DFT results

Q: What does G0W0 from r²SCAN (with r²SCAN's spin-orbit coupling added) give for LiZn2GaSe4 (I-42m)?
A: The computed minimum direct band gap (G0W0+SOC) is 3.08 eV and the computed energy difference between the lowest direct and fundamental quasiparticle gaps (G₀W₀ including spin–orbit coupling) is 0.00 eV.

Task: estimate the r2SCAN meta-GGA result for Ca2CuIn3 (Cm).
Answer: r2SCAN electron-phonon resistivity at 300 K in the lowest-resistivity direction, including any SOC correction 22.25 uOhm cm

Q: What does r2SCAN meta-GGA give for Tm3Ir (Pnma)?
A: The V/N is 25.2 A^3/atom.

Task: estimate the r²SCAN+DMFT at 600 K with a fixed double counting, paramagnetic, with an assumed rate for phonons result for Ru8Os (I4/mmm) (remark: with mostly assumed scattering).
Answer: DMFT resistivity at 600 K 8.00 uOhm cm and Seebeck coefficient S at T = 600 K from dynamical mean-field theory 0.4 μV K⁻¹

Task: estimate the r2SCAN meta-GGA result for Sr2Ti2As2OF2 (I4/mmm).
Answer: elastic shear modulus 49 GPa and Young's modulus 122 GPa

Q: What does HSE06 hybrid DFT give for Cs2MnTe2 (Ibam)?
A: The computed bandgap is 3.16 eV.

Q: What does r²SCAN+rVV10 give for Zr3SiO8 (I-42m)?
A: The formation energy is -3.61 eV per atom.

Q: What does r2SCAN meta-GGA give for YAlGe (Cmcm)?
A: The formation energy is -0.72 eV per atom.

Q: What does r²SCAN, at 300 K with vibrations give for Mn2Fe3Al4 (I4/mmm)?
A: The equilibrium volume at 300 K (r2SCAN + phonons) is 13.15 A^3/atom.

Task: estimate the r2SCAN meta-GGA result for the (01-12) face of Co4Ga3Ge (R3).
Answer: E_surf 1.71 J/m^2

Q: What does GW (G0W0 from r²SCAN) give for sodium orthotitanate (P-1) (start: r²SCAN)?
A: The computed bandgap is 6.01 eV.

Q: What does r2SCAN meta-GGA give for Ga2AlAs3 (I-4m2)?
A: The elastic shear modulus is 47 GPa and the Young's modulus is 116 GPa.

Q: What does r2SCAN meta-GGA give for Nb2CAs MAX phase (P63/mmc)?
A: The elastic shear modulus is 130 GPa and the Young's modulus is 325 GPa.

Q: What does r2SCAN meta-GGA give for Y2RhSi (Amm2)?
A: The volumetric mass density is 5.85 g/cm3, the energy relative to competing phases is 31 meV atom⁻¹, the E_coh is 5.48 eV per atom and the Fermi-level density of states is 0.59 per eV per atom.

Q: What does r2SCAN meta-GGA give for Fe5B6 (Cmmm)?
A: The V/N is 7.9 A^3/atom.

Q: What does a learned potential give for PdAuPb4 (I422) (pair: Au Pd)?
A: The lowest energy to swap two atoms with a machine-learned force field (MLFF-optimized cells, not reoptimized by DFT) is -0.06 eV and the ΔE of the lowest-energy other atomic arrangement vs. the reference crystal by machine-learning force field (minimal cells, or any cell if clearly more stable than the reference, MLFF-relaxed and not DFT-relaxed) is -5 meV atom⁻¹.

Q: What does r2SCAN meta-GGA give for the (111) surface of V3TcB4 (Pmm2)?
A: The E_surf is 2.97 J/m^2.

Q: What does r2SCAN meta-GGA give for Ag2HgSnTeSe3 (Cm)?
A: The elastic shear modulus is 13 GPa and the Young's modulus is 35 GPa.

Q: What does r²SCAN+rVV10 give for the (2 1 1) face of Mg2PtO4 (Imma)?
A: The E_surf is 1.87 J/m^2.

Task: estimate the HSE06, with r²SCAN's spin-orbit correction result for Li8CeO6 (R-3).
Answer: computed energy gap of the photodiode's absorbing layer 4.64 eV

Task: estimate the r2SCAN meta-GGA result for the (100) surface of Ra4Hf3TiO12 (P4/mmm).
Answer: E_surf 1.12 J/m^2

Task: estimate the Meep, on r²SCAN+rVV10 result for antiperovskite Ba3SnO (Pm-3m).
Answer: extinction ratio of the wire grid at 193 nm 3.1 dB and transmission of the wire grid at 193 nm 16 %

Task: estimate the r2SCAN meta-GGA result for La2Pd4Si3P (P4mm).
Answer: incompressibility 129 GPa

Q: What does DD-RSH-CAM with spin-orbit coupling give for potassium heptafluoroprotactinate(V) (C2/c)?
A: The computed bandgap is 10.26 eV.

Task: estimate the r²SCAN, with independent particles result for YCu4In (F-43m).
Answer: k_film(193 nm) 2.07, Re(ñ) of the film at 193 nm 0.95 and thickness giving an optical density (OD) of 3 at a wavelength of 193 nm 55 nm

Q: What does r2SCAN meta-GGA give for Ti3Cu4Al2 (P-3m1) (remark: the magnetic order is undecided)?
A: The largest local moment is 0.72 Bohr magnetons, the spontaneous magnetization is 0.00 T, the magnitude of the spin polarisation of the Fermi-level density of states is 0.00 % and the FM stabilisation energy against the most favourable competing order is -2 meV per magnetic atom.

Q: What does AMSET without the carriers' screening of phonons (r²SCAN's bands fitted to HSE06's, with spin-orbit coupling) give for Cd5Te4S (R3m)?
A: The ratio of POP to total scattering rate for holes in the pristine crystal at T = 600 K is 92 %, the p-type power factor anisotropy at 600 K (AMSET, best-axis peak over worst-axis value at the same doping) is 3.0, the maximum p-type power factor along the best axis at 600 K from AMSET is 4.9 μW/(cm K²), the AMSET electrical conductivity at 600 K for a hole concentration of 10¹⁹ cm⁻³ is 40 S/cm and the hole mobility at p = 10¹⁹ cm⁻³ and 600 K (AMSET) is 25 cm² V⁻¹ s⁻¹.

Task: estimate the AMSET without the carriers' screening of phonons (r²SCAN's bands fitted to HSE06's, without spin-orbit coupling) result for Sr2Bi2Te5 (P-3m1) (temperature: 600, bands: hse06, carriers: electrons, doping: 19).
Answer: AMSET-calculated electron mobility μe at 600 K 36 cm² V⁻¹ s⁻¹, AMSET-calculated n-type mobility at 600 K along the axis with the second-highest mobility 48 cm² V⁻¹ s⁻¹, fraction of electron scattering due to polar phonons in the pure crystal at 600 K 98 %, polar optical phonon scattering rate of electrons in the pure crystal at 600 K 149.9 per ps, electron mobility at n = 10¹⁹ cm⁻³ and 600 K (AMSET) 31 cm² V⁻¹ s⁻¹ and electrical conductivity σ calculated with AMSET for 10¹⁹ cm⁻³ electron doping at 600 K 49 S/cm

Q: What does r2SCAN meta-GGA give for Sr3CrO6 (Cmc2_1)?
A: The computed bandgap is 0.43 eV.

Q: What does the Boltzmann equation for a metal (r²SCAN, scaled by Ziman's formula, with PBEsol's spin-orbit correction) give for Hf2BC (Cmcm)?
A: The ρph(77 K) from Ziman's formula (r2SCAN, with any SOC correction) is 2.35 uOhm cm.

Task: estimate the r²SCAN, on the structure from r²SCANh result for double perovskite tricalcium tungstate.
Answer: high-frequency dielectric constant calculated with r2SCAN 4.03

Task: estimate the HSE06 hybrid DFT result for Nb2SbS10 (P21212).
Answer: assured valence-band density of states effective mass at the HSE06 level 6.04 m₀ and average in-plane hole effective mass (HSE06) 2.75 m₀